Calculated properties

compound & symmetry & method & theoretical min. direct gap [eV] \\
\hline
ordered Sc0.5In0.25Ga0.25N & Cmmm & r²SCAN0 & 2.576 \\